We ran vdW-DF3-opt2 on Li2ClBr in P-4m2, No. 115 (at 2 GPa) and found that its volume per atom is 20.8 Å³ per atom.
When LaNi2PN in Cmcm is calculated with optPBE-vdW, the volume per atom is 14.1 Å³ per atom.